## GaCl2 + F⁻ channel of DEA to gaseous GaFCl2
CCSD(T)//ωB97X-D3(BJ) results
remark: not checked against measurements
thermochemical threshold energy at 0 K: 1.94 eV

## gas-phase ion-pair formation e⁻ + TaCl2(NMe2) → TaCl(NMe2)⁺ + Cl⁻ + e⁻
r2SCAN-D4//ωB97X-D3(BJ) results
remark: not checked against measurements; a ground state's spin is unsure
thermochemical threshold energy at 0 K: 7.85 eV

## gas-phase dissociative electron attachment e⁻ + mmp → Me2CO + CH2OMe⁻ (rearranged), parent molecule: 1-methoxy-2-methyl-2-propoxyl radical
CCSD(T)//ωB97X-D3(BJ) results
remark: not checked against measurements
thermochemical threshold energy at 0 K: -1.84 eV

## F-atom loss on electron ionization of gaseous BOF2 (products: BOF⁺ + F + 2 e⁻)
ωB97M-V//ωB97X-D3(BJ) results
remark: not checked against measurements
thermochemical threshold energy at 0 K: 16.06 eV

## gas-phase ion-pair formation e⁻ + SiMe3(acac) → SiMe3⁺ + acac⁻ + e⁻, acac: acetylacetonato
r2SCAN-D4//ωB97X-D3(BJ) results
remark: not checked against measurements
thermochemical threshold energy at 0 K: 7.54 eV

## TeF2 + O⁻ channel of DEA to gaseous TeOF2
PBE0-D3(BJ)//ωB97X-D3(BJ) results
remark: not checked against measurements
thermochemical threshold energy at 0 K: 2.90 eV

## the gas-phase dissociative ionization e⁻ + ZrCpH → ZrH⁺ + Cp + 2 e⁻
PBE0-D3(BJ)//ωB97X-D3(BJ) results
remark: not checked against measurements
thermochemical threshold energy at 0 K: 11.28 eV

## appearance of Rh⁺ from gas-phase RhO under electron impact (co-products: O + 2 e⁻)
B2GP-PLYP-D3(BJ)//ωB97X-D3(BJ) results
remark: not checked against measurements; an atom's spin-orbit lowering may be too small
thermochemical threshold energy at 0 K: 11.66 eV

## the gas-phase dissociative electron attachment e⁻ + PH2(vinyl) → PH2 + C2H3⁻
PBE0-D3(BJ)//ωB97X-D3(BJ) results
remark: not checked against measurements
thermochemical threshold energy at 0 K: 2.84 eV

## electron-impact fragmentation of FeBr(CO) gas into the anion FeBr⁻ and the cation CO⁺
r2SCAN-D4//ωB97X-D3(BJ) results
remark: not checked against measurements
thermochemical threshold energy at 0 K: 14.26 eV

## appearance of I⁺ from gaseous CBrI under electron impact (co-products: CBr + 2 e⁻)
r2SCAN-D4//ωB97X-D3(BJ) results
thermochemical threshold energy at 0 K: 12.48 eV

## gas-phase dissociative ionization e⁻ + GaH2(OMe) → GaH2⁺ + OCH3 + 2 e⁻
ωB97M-V//ωB97X-D3(BJ) results
remark: not checked against measurements
thermochemical threshold energy at 0 K: 10.90 eV

## ion-pair production in the gas phase (e + CHCl2Br → CCl2Br⁺ + H⁻ + e)
B2GP-PLYP-D3(BJ)//ωB97X-D3(BJ) results
remark: not checked against measurements
thermochemical threshold energy at 0 K: 11.26 eV

## gas-phase dissociative ionization e⁻ + InH3(SMe2) → InH2(SMe2)⁺ + H + 2 e⁻
PBE0-D3(BJ)//ωB97X-D3(BJ) results
remark: not checked against measurements
thermochemical threshold energy at 0 K: 8.55 eV

## gas-phase dissociative electron attachment e⁻ + BEt2Cl → BEtCl⁻ + C2H5
PBE0-D3(BJ)//ωB97X-D3(BJ) results
remark: not checked against measurements
thermochemical threshold energy at 0 K: 3.66 eV

## the gas-phase ion-pair formation e⁻ + PH2(NMe2) → PH2⁻ + NMe2⁺ + e⁻
B2GP-PLYP-D3(BJ)//ωB97X-D3(BJ) results
remark: not checked against measurements; a ground state's spin is unsure; the ion is taken intact, though it has a lower isomer
thermochemical threshold energy at 0 K: 10.46 eV

## gas-phase dissociative ionization e⁻ + nHexNH2 → CH3CH2CH2CH2CH2CH2NH + H⁺ + 2 e⁻, parent molecule: hexylamine
r2SCAN-D4//ωB97X-D3(BJ) results
thermochemical threshold energy at 0 K: 17.60 eV

## electron-impact fragmentation of Se(SiH3)2 gas into the anion Se(SiH3)⁻ and the cation SiH3⁺
r2SCAN-D4//ωB97X-D3(BJ) results
remark: not checked against measurements
thermochemical threshold energy at 0 K: 8.81 eV

## gas-phase dissociative ionization e⁻ + Si(nPr)F3 → SiF3 + nPr⁺ (rearranged) + 2 e⁻
ωB97M-V//ωB97X-D3(BJ) results
remark: not checked against measurements
thermochemical threshold energy at 0 K: 11.35 eV

## SiF(SH) + F⁻ channel of DEA to gaseous SiF2(SH)
B2GP-PLYP-D3(BJ)//ωB97X-D3(BJ) results
remark: not checked against measurements
thermochemical threshold energy at 0 K: 1.28 eV

## appearance of F⁺ from gaseous SeHF under electron impact (co-products: SeH + 2 e⁻)
CCSD(T)//ωB97X-D3(BJ) results
remark: not checked against measurements
thermochemical threshold energy at 0 K: 20.60 eV

## gas-phase ion-pair formation e⁻ + AlMe2(CH2SiMe3) → AlMe2⁺ + CH2SiMe3⁻ + e⁻
B2GP-PLYP-D3(BJ)//ωB97X-D3(BJ) results
remark: not checked against measurements
thermochemical threshold energy at 0 K: 8.88 eV

## the gas-phase dissociative ionization e⁻ + BEt2Cl → BEt2 + Cl⁺ + 2 e⁻
ωB97M-V//ωB97X-D3(BJ) results
remark: not checked against measurements
thermochemical threshold energy at 0 K: 18.43 eV

## appearance of H⁺ from gaseous WH3 under electron impact (co-products: WH2 + 2 e⁻)
r2SCAN-D4//ωB97X-D3(BJ) results
remark: not checked against measurements
thermochemical threshold energy at 0 K: 16.49 eV